| formula | symmetry | case | functional | H adsorption energy (HSE06+D4) [eV] |
|---|---|---|---|---|
| Mg2ZnSeS2 | Cmc21 | (110) surface | the study of adsorption in HSE06+D4 (starting from r2SCAN's structures) | 1.99 |